elementary step CH3CH(CH3)OH* → CH3CH(CH3)O* + H* on PF3-covered Ru(0001) with 2.9 preadsorbed PF3 per nm², 1.02 nm² cell by RPBE//rev-vdW-DF2 (remark: any barrier to entering the layer is left out) → energy of the transition state relative to the gas-phase reactant 0.96 eV
dissociation of adsorbed N2H4 into 2 adsorbed NH2 on Mo(321) at a F precoverage of 10.8 nm⁻², 1.11 nm² cell by r2SCAN+rVV10//rev-vdW-DF2 (remark: the same calculation in rev-vdW-DF2 missed its lab check on clean surfaces' barriers; any barrier to entering the layer is left out) → energy of the transition state relative to the gas-phase reactant -0.60 eV
reaction Ir(hfac)(CO)2* → Ir(hfac)(CO)* + CO* on Ir(111) precovered with 4.3 C2H5 per nm², 1.61 nm² cell, hfac: hexafluoroacetylacetonate by rev-vdW-DF2 (remark: this method missed its lab check on clean surfaces' barriers; any barrier to entering the layer is left out) → energy of the transition state relative to the gas-phase reactant -1.48 eV
the reaction RhCp(CO)2* → RhCp(CO)* + CO* on Rh(211) precovered with 11.2 H per nm², 1.78 nm² cell by rev-vdW-DF2 (remark: this method missed its lab check on clean surfaces' barriers) → energy of the transition state relative to the gas-phase reactant -3.46 eV, energy of the transition state less that on the clean surface, both relative to the gas 1.16 eV